Computed values

We ran r2SCAN meta-GGA on orthorhombic Li2AgIrF8 (lithium silver iridium fluoride) in #65 and found that its field gradient Vzz (Ir) is -36.1 ×10²¹ V/m², its field gradient's asymmetry (Ir) is 0.80, its quadrupole coupling size (Ir) is 711 MHz and its highest NQR line (Ir) is 392 MHz. When Nb on the Ti site in orthorhombic Ba4Ti3O10 (barium titanium oxide) in #42 (site at 0 0 0.49, multiplicity 4, Wyckoff letter a) is calculated with DD-RSH-CAM (remark: further charges may be stable), the transition level below conduction band (+1/0) is 0.80 eV. We ran r2SCAN + spin-orbit coupling on electrons as charge carriers in monoclinic Sc4Te5S in #12 (remark: The undoped crystal's own electrons and holes change the coefficient by 10 μV/K or more up to 10²⁰ per cm³ at 300 K, up to 10²¹ at 600 K and up to 10²¹ at 900 K, and the second set's often at heavier doping and lower temperature too. Those values, of which some even have their sign reversed, hang on the overlap, and on giving electrons and holes the same relaxation time. r2SCAN can close a real gap) and found that its highest power factor over relaxation time (300 K) is 1.8 ×10¹⁰ W/(m K² s). When the 193Ir Mössbauer spectrum of Mg2FeIrGe2 in Ibam is calculated with r2SCAN meta-GGA, the quadrupole splitting (Ir) is 0.93 mm/s, the field gradient Vzz (Ir) is 5.99 ×10²¹ V/m² and the field gradient's asymmetry (Ir) is 0.25. We ran r2SCAN + spin-orbit coupling on Fe6Ni5Ir in Cmmm and found that its orbital moments (spins along c, Ir) is 0.052 μB and its orbital moments (spins along a, Ir) is 0.037 μB. When TaVCoPt in Pmmm is calculated with r2SCAN meta-GGA, the field gradient Vzz (Ta) is 4.23 ×10²¹ V/m², the field gradient's asymmetry (Ta) is 0.24, the quadrupole coupling size (Ta) is 324 MHz and the highest NQR line (Ta) is 69.1 MHz. When tetragonal Ti3MnRu2 intermetallic in #123 is calculated with r2SCAN meta-GGA, the mean spins by Hirshfeld partitioning (Mn) is 2.50 μB. We ran r2SCAN + spin-orbit coupling on CrRh5Al4 in P4/mmm and found that its magnetic anisotropy constant is -0.0019 MJ/m³ and its magnetic anisotropy energy is -0.0016 meV per magnetic atom. When Sc3IrGa3Ge2 in P-62m is calculated with r2SCAN meta-GGA, the quadrupole coupling size (Ir) is 81.4 MHz and the highest NQR line (Ir) is 40.7 MHz. We ran r2SCAN meta-GGA on orthorhombic ScZrPt2 intermetallic in #38 and found that its field gradient's asymmetry (Zr) is 0.26. When Au-197 Mossbauer data on trigonal AuSnNb2S4 (gold tin niobium sulfide) in #164 is calculated with r2SCAN meta-GGA, the quadrupole splitting (Au) is -4.31 mm/s, the field gradient Vzz (Au) is -40.6 ×10²¹ V/m² and the field gradient's asymmetry (Au) is 0.00. We ran r2SCAN meta-GGA on orthorhombic EuIrGa2 intermetallic in #63 and found that its quadrupole coupling size (Ir) is 293 MHz and its highest NQR line (Ir) is 147 MHz. We ran r2SCAN meta-GGA on Au-197 Mossbauer data on tetragonal AuSn intermetallic in #139 and found that its quadrupole splitting (Au) is -0.56 mm/s, its field gradient Vzz (Au) is -5.14 ×10²¹ V/m² and its field gradient's asymmetry (Au) is 0.42. We ran r2SCAN + spin-orbit coupling on holes in the valence band of orthorhombic BaSr3Ge2 (barium strontium germanide) in #26 (remark: The undoped crystal's own electrons and holes change the coefficient by 10 μV/K or more up to 10¹⁸ per cm³ at 600 K and up to 10¹⁹ at 900 K, and the second set's often at heavier doping and lower temperature too. Those values, of which some even have their sign reversed, hang on the gap, and on giving electrons and holes the same relaxation time. r2SCAN usually makes a gap too narrow. HSE06 gives these bands a gap of 0.54 eV) and found that its Seebeck coefficient at 300 K (doping 1e+21 per cm³) is 47 μV/K. We ran HSE06 + spin-orbit coupling on electrons as charge carriers in monoclinic CaScAlSiO6 in #5 and found that its highest power factor over relaxation time (300 K) is 11 ×10¹⁰ W/(m K² s), its highest power factor over relaxation time (600 K) is 20 ×10¹⁰ W/(m K² s) and its highest power factor over relaxation time (900 K) is 22 ×10¹⁰ W/(m K² s). We ran r2SCAN + spin-orbit coupling on orthorhombic CuInZrS3 (copper indium zirconium sulfide) in #63 (remark: The undoped crystal's own electrons and holes change the coefficient by 10 μV/K or more up to 10¹⁸ per cm³ at 600 K and up to 10¹⁹ at 900 K, and the second set's often at heavier doping and lower temperature too. Those values hang on the gap, and on giving electrons and holes the same relaxation time. r2SCAN usually makes a gap too narrow. HSE06 gives these bands a gap of 1.14 eV) and found that its undoped conductivity over relaxation time (300 K) is 3.5e-06 ×10¹⁸ per Ω m s. We ran r2SCAN meta-GGA on a neutral Zn-site vacancy in Mn3ZnN antiperovskite (under zinc-rich conditions) and found that its unrelaxed formation energy is 2.03 eV. We ran r2SCAN + spin-orbit coupling on MnB in I41/amd and found that its orbital moments (spins along c, Mn) is 0.016 μB and its orbital moments (spins along a, Mn) is 0.019 μB. When Rb2Ag2UTe4 in C2/m is calculated with r2SCAN+rVV10, the theoretical band gap is 0.4 eV. We ran r2SCAN + spin-orbit coupling on hexagonal Zr6CrSb2 (zirconium chromium antimonide) in #189 and found that its magnetic anisotropy constant is 0.026 MJ/m³ and its magnetic anisotropy energy is 0.032 meV per magnetic atom. When YAu2Zn2 in I4/mmm is calculated with r2SCAN meta-GGA, the field gradient Vzz (Au) is -21.6 ×10²¹ V/m², the field gradient's asymmetry (Au) is 0.00, the quadrupole coupling size (Au) is 286 MHz and the highest NQR line (Au) is 143 MHz. When Mn on the Sc site in xenotime-type ScPO4 (growth conditions giving the lowest defect formation energy) is calculated with r2SCAN with HSE06 band edges, the formation energy with Fermi level at valence band top (charge +1) is 0.33 eV and the formation energy with Fermi level at valence band top (charge 0) is 1.40 eV. We ran r2SCAN+U on CoRhTaO6 in P42nm and found that its plasma frequency is 0.25 eV, its rms Fermi velocity is 0.86 ×10⁵ m/s, its resistivity times mean free path is 753 ×10⁻¹⁶ Ω m², its lowest plasma frequency is 0.19 eV, its highest plasma frequency is 0.27 eV and its resistivity times mean free path along best axis is 659 ×10⁻¹⁶ Ω m². We ran r2SCAN meta-GGA on Ca2Ni4PtGe3 in P-4m2 and found that its field gradient Vzz (Pt) is -0.74 ×10²¹ V/m² and its field gradient's asymmetry (Pt) is 0.00.